the reaction Rh(acac)(cod)* → Rh(cyclo[CH2CH2CHCHCH2CHCHCH])(acac)* + H* on Rh(111) precovered with 5.7 CO per nm² (1.57 nm² cell, acac: acetylacetonate, cod: 1,5-cyclooctadiene) was studied in RPBE//rev-vdW-DF2, where its change in transition-state energy from the clean surface, with both energies relative to the gas equals 0.78 eV.
the reaction Ir(Me-amd)(CO)2* + O* → Ir(CH3NC(CH3)NCH2)(CO)2* + OH* on Ir(111) precovered with 7.4 O per nm² (1.61 nm² cell, Me-amd: N,N'-dimethylacetamidinate) was studied in optB88-vdW//rev-vdW-DF2 (remark: the same calculation in rev-vdW-DF2 missed its lab check on clean surfaces' barriers; the clean surface's cell may differ in width), where its change in transition-state energy from the clean surface, with both energies relative to the gas equals 1.50 eV.
Within optB88-vdW//rev-vdW-DF2, the surface reaction CH<sub>3</sub>CH<sub>2</sub>I_ads → CH<sub>3</sub>CHI_ads + H_ads on Mo(110) with 1.8 × 10¹⁴ cm⁻² of preadsorbed CH<sub>2</sub>CHCHCH<sub>2</sub> (1.12 nm² cell) (remark: the same calculation in rev-vdW-DF2 missed its lab check on clean surfaces' barriers; the layer has a lower arrangement that the search missed; the clean surface's value is doubtful; only an estimate, as no saddle converged; a reactant or product has no intact minimum; further bonds break past the saddle) is found to have a change in transition-state energy from the clean surface, with both energies relative to the gas of -0.09 eV.
Within rev-vdW-DF2, Ru(C2H5)Cp(CO)2* → Ru(C2H4)Cp(CO)2* + H* on Ru(10-15) precovered with 8.9 CO per nm² (1.69 nm² cell) (remark: this method missed its lab check on clean surfaces' barriers; it binds differently on the clean surface) is found to have a change in transition-state energy from the clean surface, with both energies relative to the gas of 0.96 eV.
the reaction Al(CH3)2Cl* → Al(CH3)2* + Cl* on Al-terminated θ-CuAl2(001) precovered with 3.8 (Cp) per nm² (1.83 nm² cell) was studied in rev-vdW-DF2 (remark: this method missed its lab check on clean surfaces' barriers; the barrier may be far too high, as the path may not begin at the reactant's lowest pose; the surface itself rearranges; the layer rearranges into a higher form than its reference, and a lower one may exist; the search may have missed a lower arrangement of the layer; only an estimate, as no saddle converged; it binds differently on the clean surface; the clean surface's cell may differ in width), where its change in transition-state energy from the clean surface, with both energies relative to the gas equals 1.20 eV.